First-principles data

DD-PBE0 gives chalcopyrite silver aluminum disulfide (-2% [001] uniaxial strain) a calculated band gap of 3.40 eV. As measured, unstrained AgAlS2 (chalcopyrite, I-42d) has a band gap of 3.13 eV. r2SCAN+D3(BJ) predicts that 3R-molybdenum(IV) sulfide in No. 160 has a calculated band gap of 1.00 eV.